Simulation summary

MgGeN2 (No. 156) / r²SCAN / mean electron mass: 0.16 electron masses
Sc3AlN4 (P-43m), -1.5% uniaxial strain along [110] / GLLB-SC / mean electron mass: 0.44 electron masses
GaAl2Sb3 (No. 119) / r²SCAN / mean electron mass: 0.11 electron masses
ordered AlP0.375As0.625 (No. 6), uniaxial strain ε = -1.2% along [001] / LDA / mean electron mass: 0.31 electron masses